Calculated properties

crystal, system, method, H-N distance at the transition state (a bond that the reaction forms) [Å], Zr-N distance at the transition state (a bond that the reaction forms) [Å], N-H distance at the transition state (a bond that the reaction breaks) [Å], Zr-N distance at the transition state (a bond that the reaction breaks) [Å], lower bound on the transition state's imaginary frequency [cm-1]
β-Si3N4(0001) with respective NH2 and NH surface densities of 6.0 and 6.0 nm⁻², "reaction N-Zr(NH2)(NMe2)2* + NH3 → N-Zr(NH2)2(NMe2)* + HNMe2 (co-reactant's ligand exchange; following N-H* + Zr(NMe2)4 → N-Zr(NMe2)3* + HNMe2 and then N-Zr(NMe2)3* + NH3 → N-Zr(NH2)(NMe2)2* + HNMe2; the grafted Zr is bonded to one NH and one NH2 of the surface), computational cell spanning 1.50 nm^2", r2SCAN+rVV10, 1.31, 2.33, 1.29, 2.27, 1163